Task: estimate the r²SCAN result for a (100)-oriented tetragonal YZnSbO surface (space group P4/nmm, no. 129) (slab thickness = 6.1 Å).
Answer: surface energy 0.9 J/m²

Q: What does PET-OMat-S (machine-learned potential) give for the (010) surface of Cs2SrZn2S4 (space group C2/m) (6.1 Å film)?
A: The surface energy is 0.4 J/m².

Q: What does LDA give for a (110)-oriented tetragonal PdAuSn surface (space group I4mm, no. 107) (slab thickness = 7.5 Å) (remark: doubtful: it includes the strain energy of another functional's geometry)?
A: The surface energy is 0.8 J/m².

Task: estimate the r²SCAN result for the (110) surface of LaYInGa (space group F-43m) (10.5 Å film).
Answer: surface energy 0.9 J/m²

Task: estimate the HSEsol result for a (010)-oriented orthorhombic Ti4Ni2P3 surface (space group Amm2, no. 38) (slab thickness = 5.4 Å) (remark: doubtful: it includes the strain energy of another functional's geometry).
Answer: surface energy 2.6 J/m²

Q: What does HSE06 give for a (010)-oriented orthorhombic GaAl2As3 surface (space group Pmn21, no. 31) (slab thickness = 12.1 Å)?
A: The surface energy is 0.8 J/m².

Q: What does r²SCAN give for a (11-20)-oriented trigonal Ta2NbWC2 surface (space group P3m1, no. 156) (slab thickness = 7.7 Å)?
A: The surface energy is 3.6 J/m².

Task: estimate the optPBE-vdW result for a (100)-oriented tetragonal ZrCuGeAs surface (space group P4/nmm, no. 129) (slab thickness = 5.5 Å) (remark: doubtful: it includes the strain energy of another functional's geometry).
Answer: surface energy 1.6 J/m²